Calculated properties

Compound	Case	Method	Remark	Result
amorphous SiO2 with 4.1 OH groups/nm²	C atom (bonded to 2 H, N and C; C-N 1.46 Å, C-C 1.52 Å; one of 3 alike) of intact adsorbed Hf(NEtMe)4, adsorbed at an areal density of 0.69/nm²	PBEsol ΔSCF on r²SCAN+rVV10 geometries	its lab check passed, but had no case like this; one small patch, and a learned potential made the glass; the surface is metastable, as it has a lower form; at best metastable, as a reacted form is lower	C 1s BE (vs. E_vac of the adsorbate-free surface, one-point calibration to experiment) 290.85 eV
low-density amorphous InGaZnO4 (5.53 g/cm³)	Ga atom (bonded to 4 O; 3.92 Å from the defect) at interstitial H (charge +1; as a hydroxyl; nearest metals Ga at 2.4 Å, Ga at 2.5 Å, In at 2.7 Å, Ga at 2.8 Å and In at 3.5 Å)	r²SCAN	not checked against measurements; a learned potential made the glass; without the cell's charged background, about 0.2 eV higher per unit of positive charge; with the core hole its sign may differ	initial-state Ga 1s binding energy relative to the average for gallium in the defect-free film -0.03 eV; initial-state Ga 1s core-level shift (CLS) from the same atom's binding energy in the pristine structure 0.08 eV
H-covered Si(110)	reaction BH3(g) + H* → BH2* + H2(g) (exchange with a surface group; the two bonds swap partners) at a surface Si atom, 1.25 nm² cell	r²SCAN+rVV10	not checked against measurements	reactant adsorption energy (negative if bound) -0.82 eV; net reaction energy including product desorption, from separated reactants to separated products 0.05 eV; energy of the adsorbed products relative to the separated reactants, before desorption 0.02 eV; desorption energy E_des (gaseous product) 0.03 eV
tungsten segregated at the Mo(001)∥TiN(001) coincidence interface	solute coverage 1 atom per 0.79 nm², 8:9 coincidence cell, 45° rotation, TiN strained -0.7% and -0.7%	r²SCAN	not checked against measurements; an idealized interface, with no sites tried inside the TiN	ΔE_seg^s, bulk Mo substitutional site → Mo fracture surface (negative if segregation is favored) 0.02 eV
the reaction N2H4* → 2 NH2* on Ru(0001) precovered with 1.9 acac per nm²	1.59 nm² cell, acac: acetylacetonate	harmonic transition-state theory on r²SCAN+rVV10//rev-vdW-DF2	the same calculation in rev-vdW-DF2 missed its lab check on clean surfaces' barriers	decadic logarithm of the forward rate coefficient in s⁻¹ at 200 °C 6.3; decadic logarithm of the forward rate coefficient in s⁻¹ at 300 °C 7.6; decadic logarithm of the forward rate coefficient in s⁻¹ at 400 °C 8.5; lg(k_rev/s⁻¹) at 300 °C, site-normalised, unit coverages -3.4
cleavage of the Ge–Si bond by aqueous F⁻ in the Ge(SiH3)(OH)2-SiH3 cluster model of SiGe	associative pathway, 3 additional explicit waters, etchant concentration 1 mol/L	DLPNO-CCSD(T)/CBS//B3LYP-D4 plus ωB97M-V/SMD solvation	this method missed its lab check	Gibbs free energy of the reactant complex relative to the separated reactants at 25 °C 28.6 kJ/mol; Gibbs free energy of the first transition state (Ge-F bond formation) relative to the separated reactants at 25 °C 53.7 kJ/mol; G_rel of the 1st intermediate (adduct, T = 25 °C, referenced to separated reactants) 48.5 kJ/mol; ΔG(isolated reactants → transition state 2) for cleavage of the Ge–Si bond at 25 °C 134.3 kJ/mol; G_rel of intermediate 2 after bond scission and attachment of a new group to the center (25 °C, reference: separated reactants) 125.6 kJ/mol; ΔG(separated reactants → H-transfer TS3) at 25 °C 132.2 kJ/mol
Mo growth on Mo(110) by thermal ALD, half-cycle A: MoCl5, half-cycle B: O2	doses: 10 Pa for 2 s then 100 Pa for 10 s, with 5 s purges	a mean-field microkinetic model on rev-vdW-DF2 (worse than guessing on published processes)	this model missed its lab check; saturation is unsure, as dense layers rebuild the surface; no growth of Mo, with solid MoO2 favoured; that may be false, as this functional puts deposition too far uphill	net growth per cycle (GPC) of Mo at 100 °C 0.00 atoms/nm²; net growth per cycle (GPC) of Mo at 200 °C 0.00 atoms/nm²; net growth per cycle (GPC) of Mo at 300 °C 0.00 atoms/nm²; net growth per cycle (GPC) of Mo at 400 °C 0.00 atoms/nm²
step AlCl* + H* ⟶ HCl* + Al* on the mixed Al/Rh-terminated RhAl(110) slab	-	optB88-vdW//rev-vdW-DF2	the same calculation in rev-vdW-DF2 missed its lab check; no saddle, and the path may rise further; the top lies below the separated reactants or products	energy barrier of the proposed pathway from the isolated adsorbed reactants 2.17 eV
M-phase (P21/c) HfO2 (001) film with 6 layers of metal ions and vacuum on both sides	exchange of one O for 2 Cl on both faces, 1 per face per 26 Å² cell	r²SCAN on r²SCAN+rVV10 geometries	not checked against measurements	surface energy per unit area (mean of both faces, relative to the crystal and free HCl and H2O at 0 K) 0.81 J/m^2; energy above the monoclinic bulk (space group P21/c), with HCl and H2O referenced to the free molecules at 0 K 223.3 meV per cation; formation energy of the Cl-substituted slab from the clean slab and HCl with loss of H2O, per O replaced by 2 Cl (negative if favourable) -1.568 eV; magnitude of the vacuum-level offset between the two faces 0.00 eV
HCHO adsorbed on TiN(100) exposing both N and Ti atoms	-	r²SCAN+rVV10//rev-vdW-DF2	the same calculation in rev-vdW-DF2 missed its lab check	chemisorption or physisorption energy (negative if bound) -1.66 eV; formation energy relative to CH4(g), H2O(g) and H2(g) 0.95 eV
dissociation of adsorbed CH3I into CH3* and I* on Si-terminated NiSi2(111)	-	rev-vdW-DF2	-	C-I separation at the saddle point for the dissociating bond 2.55 Å; ν_imag of the transition state (magnitude, slab frozen) 392 1/cm; net charge on the adsorbate at the saddle point (Bader partitioning) -0.11 e; ΔZPE‡ (forward) -0.03 eV
gas-phase dissociative electron attachment e⁻ + SnHEt → SnEt⁻ + H	-	PBE0-D3(BJ)//ωB97X-D3(BJ)	not checked against measurements	Eth (thermochemical, 0 K) 1.52 eV